Calculated properties

Q: What does CHGNet 0.3.0 (machine-learned potential) give for O4 Si1 Sn1 in #65?
A: The lowest optical phonon frequency at Γ (imaginary shown as negative) is 118.2 cm^-1.